Calculated properties

We ran DFT-r2SCAN on IrSiSe (space group P2₁/c) and found that its B_0 is 157 GPa.
We ran DFT-r2SCAN on Rb₃Po₄O₁₂ (space group Im3̄m) and found that its B_0 is 123 GPa.
We ran r²SCAN+rVV10 on half-Heusler LiMgP (space group F-43m) and found that its B_0 is 58 GPa.
We ran DFT-r2SCAN on V₃Pb₂O₉ (space group P3̄m1) and found that its B_0 is 207 GPa.